r2SCAN predicts that Ti₃IrN [Pm-3m] has a g(E_F) of 0.59 per eV per atom.

r2SCAN predicts that YPd₅Sn [P4/mmm] has a g(E_F) of 0.18 per eV per atom.

r2SCAN gives Y4Cu3Au [Pmm2] a g(E_F) of 0.81 per eV per atom.

r2SCAN predicts that Ca₂AuGa₃ [Cm] has a g(E_F) of 0.40 per eV per atom.